Relaxed structures from a DFT study of the aqueous cleavage of the Si-O bond of SiF3-OSiH3 (a cluster model of SiO2) by H3PO4; 2 further explicit waters

They can include metastable forms and fragments. Learned potentials proposed many of the starting structures.

The reactants' complex (3 F, 10 H, 7 O, 1 P and 2 Si atoms, singlet), relaxed in B3LYP-D4 in a continuum of water:
23
pbc="F F F"
F 0.112 -1.467 2.399
Si 1.134 -0.256 2.349
F 2.127 -0.485 3.568
F 2.024 -0.423 1.049
O 0.457 1.16 2.488
Si -0.674 2.328 2.121
O -2.117 -0.574 -1.887
P -1.576 -1.046 -0.462
O -0.665 -2.298 -0.711
O -0.674 0.169 -0.049
O -2.623 -1.329 0.537
O 1.152 0.922 -1.762
O 1.384 -1.816 -2.209
H -0.568 3.335 3.199
H -0.339 2.937 0.82
H -2.022 1.725 2.116
H -2.674 -1.226 -2.348
H 0.134 -2.151 -1.331
H 0.016 0.484 -0.716
H 1.899 1.398 -1.364
H 0.834 1.49 -2.482
H 1.248 -2.045 -3.142
H 1.413 -0.833 -2.181

The products' complex (3 F, 10 H, 7 O, 1 P and 2 Si atoms, singlet), relaxed in B3LYP-D4 in a continuum of water:
23
pbc="F F F"
F 0.814 -2.36 2.48
Si 0.433 -1.808 0.996
F 0.799 -0.221 1.532
F 0.07 -3.364 0.492
O 1.552 0.821 -1.282
Si 2.073 2.083 -0.314
O -1.553 0.958 1.655
P -2.126 -0.129 0.669
O -2.378 0.366 -0.709
O -3.51 -0.562 1.274
O -1.179 -1.357 0.726
O -0.667 0.796 -2.492
O 1.566 -1.594 -0.207
H 3.207 1.623 0.519
H 0.972 2.58 0.542
H 2.502 3.159 -1.235
H -0.583 0.855 1.8
H 1.673 -2.337 -0.821
H -3.495 -0.881 2.195
H -1.382 0.597 -1.758
H -0.673 0.062 -3.132
H 1.62 -0.102 -0.901
H 0.264 0.815 -2.029

An intermediate (3 F, 10 H, 7 O, 1 P and 2 Si atoms, singlet), relaxed in B3LYP-D4 in a continuum of water:
23
pbc="F F F"
F -2.744 -1.633 1.931
Si -1.184 -1.65 1.472
F -0.062 -1.922 2.62
F -1.279 -3.303 1.154
O -0.728 -1.276 -0.061
Si -0.421 -2.136 -1.442
O -1.145 0.109 1.921
P -0.266 1.278 1.521
O 1.223 0.918 1.403
O -0.444 2.283 2.714
O -0.781 1.999 0.249
O 0.292 1.667 -2.073
O 2.212 0.221 -0.761
H -1.592 -2.965 -1.813
H 0.768 -3.002 -1.264
H -0.165 -1.15 -2.515
H -0.354 1.836 -0.663
H 1.658 0.61 0.478
H 0.005 3.142 2.614
H 0.507 2.513 -2.499
H -0.262 1.183 -2.709
H 1.651 0.713 -1.408
H 3.112 0.566 -0.87

The products' complex (3 F, 10 H, 7 O, 1 P and 2 Si atoms, singlet), relaxed in B3LYP-D4 in a continuum of water:
23
pbc="F F F"
F 3.045 -0.658 1.834
Si 1.781 0.184 1.363
F 1.921 1.577 2.088
F 0.544 -0.628 1.915
O -0.551 1.679 0.719
Si -1.66 1.963 1.914
O 1.831 0.328 -0.23
P 1.992 -0.492 -1.603
O 0.978 0.203 -2.56
O 1.507 -1.939 -1.26
O 3.373 -0.466 -2.103
O -1.364 0.301 -1.478
O -0.992 -2.23 -0.53
H -2.44 0.738 2.223
H -0.893 2.386 3.108
H -2.606 3.04 1.525
H -0.879 1.24 -0.104
H 0.022 0.281 -2.215
H 0.539 -2.072 -0.991
H -2.165 0.51 -1.983
H -1.453 -0.63 -1.159
H -1.448 -3.001 -0.906
H -1.083 -2.317 0.433

An intermediate (3 F, 10 H, 7 O, 1 P and 2 Si atoms, singlet), relaxed in B3LYP-D4 in a continuum of water:
23
pbc="F F F"
F 2.484 -0.525 1.623
Si 1.013 0.198 1.372
F 1.38 1.396 2.406
F 0.207 -1.102 1.897
O -0.599 1.047 1.149
Si -1.247 2.384 1.973
O 1.228 0.362 -0.267
P 1.997 -0.325 -1.456
O 1.253 0.239 -2.737
O 1.7 -1.86 -1.344
O 3.437 -0.039 -1.539
O -1.93 0.05 -0.664
O -0.84 -2.433 -1.019
H -1.282 2.082 3.417
H -0.424 3.577 1.69
H -2.608 2.533 1.419
H -1.196 0.621 0.339
H 0.283 0.15 -2.735
H 0.731 -2.125 -1.239
H -1.801 0.55 -1.487
H -1.583 -0.862 -0.843
H -1.222 -2.959 -1.741
H -0.983 -2.959 -0.214

An intermediate (3 F, 10 H, 7 O, 1 P and 2 Si atoms, singlet), relaxed in B3LYP-D4 in a continuum of water:
23
pbc="F F F"
F 0.197 -2.816 -1.119
Si 0.661 -1.55 -0.127
F 0.628 -2.483 1.254
F 2.285 -1.846 -0.44
O 1.039 -0.076 0.719
Si 2.485 0.707 0.888
O -1.125 0.487 1.93
P -1.978 -0.171 0.805
O -3.261 -0.789 1.439
O -2.597 0.894 -0.136
O -1.133 -1.176 0.056
O -0.68 1.87 -1.606
O 0.612 -0.483 -1.727
H 2.192 1.948 1.646
H 3.463 -0.103 1.652
H 3.062 1.067 -0.429
H -0.147 0.392 1.652
H 0.158 0.405 -1.696
H -1.919 1.347 -0.741
H -3.124 -1.482 2.112
H -0.918 2.243 -2.472
H 0.273 -0.953 -2.507
H -0.175 2.565 -1.15

An intermediate (3 F, 10 H, 7 O, 1 P and 2 Si atoms, singlet), relaxed in B3LYP-D4 in a continuum of water:
23
pbc="F F F"
F -0.59 1.027 2.414
Si 0.436 0.797 1.131
F 0.839 2.402 1.004
F 1.743 0.427 2.111
O 1.593 0.4 -0.294
Si 3.236 -0.028 -0.204
O -2.34 -0.275 -1.648
P -1.179 0.768 -1.516
O -1.782 2.112 -2.081
O 0.058 0.45 -2.293
O -0.885 0.923 -0.01
O 0.061 -1.057 1.168
O -2.343 -1.888 0.444
H 3.375 -1.298 0.534
H 3.637 -0.193 -1.617
H 3.985 1.068 0.437
H -2.392 -0.943 -0.897
H -0.865 -1.381 0.956
H 1.126 0.393 -1.213
H 0.39 -1.544 1.941
H -2.646 2.374 -1.715
H -2.397 -2.843 0.275
H -3.059 -1.691 1.072

An intermediate (3 F, 10 H, 7 O, 1 P and 2 Si atoms, singlet), relaxed in B3LYP-D4 in a continuum of water:
23
pbc="F F F"
F 1.15 -1.186 -1.425
Si -0.015 0.004 -1.24
F -0.478 -0.139 -2.84
F -1.396 0.947 -0.926
O -1.175 -1.495 -0.814
Si -0.691 -3.084 -0.399
O 0.469 2.028 2.09
P -0.102 0.686 1.782
O 0.254 -0.284 2.976
O -1.688 0.665 1.744
O 0.421 0.07 0.479
O 1.761 2.984 0.085
O 1.039 1.351 -1.57
H -1.942 -3.735 0.041
H 0.287 -2.989 0.697
H -0.136 -3.746 -1.593
H 1.296 2.672 0.941
H 0.984 1.71 -2.469
H -2.029 0.873 0.848
H -0.059 -1.201 2.879
H 1.458 2.246 -0.701
H -2.126 -1.286 -0.814
H 2.72 2.909 0.23
